With r2SCAN+rVV10, we obtain for LiCaLaN₂ (P3m1) a density ρ of 4.51 g/cm³, a formation energy ΔEcp relative to the most competing phases of 36 meV atom⁻¹ and a crystal binding energy relative to isolated atoms of 4.62 eV atom⁻¹.
With DFT (r2SCAN), we obtain for Hf₃B₂N₂ (R3̄m) a density ρ of 12.74 g/cm³, a formation energy ΔEcp relative to the most competing phases of 28 meV atom⁻¹, a crystal binding energy relative to isolated atoms of 7.39 eV atom⁻¹ and a DOS at EF of 0.20 per eV per atom.
With DFT (r2SCAN), we obtain for Li₃MgPd₂Ge₂ (P4̄m2) a density ρ of 5.83 g/cm³, a formation energy ΔEcp relative to the most competing phases of 4 meV atom⁻¹, a crystal binding energy relative to isolated atoms of 3.34 eV atom⁻¹ and a DOS at EF of 0.32 per eV per atom.
Calculations on BaMg₄Hg₅ (R3̄m) with r2SCAN+rVV10 yield a density ρ of 8.54 g/cm³, a formation energy ΔEcp relative to the most competing phases of 14 meV atom⁻¹, a crystal binding energy relative to isolated atoms of 1.66 eV atom⁻¹ and a DOS at EF of 0.43 per eV per atom.
Calculations on Ca₂GaSiI (R3m) with r2SCAN+rVV10 yield a density ρ of 3.90 g/cm³, a crystal binding energy relative to isolated atoms of 3.70 eV atom⁻¹ and a DOS at EF of 0.048 per eV per atom.
Calculations on LuCoGa5 (P4/mmm) with DFT (r2SCAN) yield a density ρ of 8.45 g/cm³, a formation energy ΔEcp relative to the most competing phases of -24 meV atom⁻¹, a crystal binding energy relative to isolated atoms of 3.75 eV atom⁻¹ and a DOS at EF of 0.25 per eV per atom.
With rev-vdW-DF2, we obtain for TlSnF3 (R3c) a density ρ of 6.24 g/cm³.
Calculations on BaAu4 (I4/mmm) with DFT (r2SCAN) yield a density ρ of 12.54 g/cm³, a formation energy ΔEcp relative to the most competing phases of 33 meV atom⁻¹ and a DOS at EF of 0.18 per eV per atom.